Calculated properties

PBEsol run on rock-salt tin selenide, neutral point defect Se(Sn), 32-atom cell finished: theoretical energy separation between the highest filled and lowest empty states = 0.000 eV